Calculated properties

formula & system & functional & remark & vertical emission energy if radiative (electron capture at charge +2) [eV] \\
\hline
m-HfO$_{2}$ & Co replacing Hf (CoHf), net spin 3 μB at charge +2 and 2 μB at charge +1, in a metastable form at charge +1 & HSE06 hybrid DFT & the same atoms are lower as another defect; the spin is unsure; such energies were too low in their lab check & 4.36 \\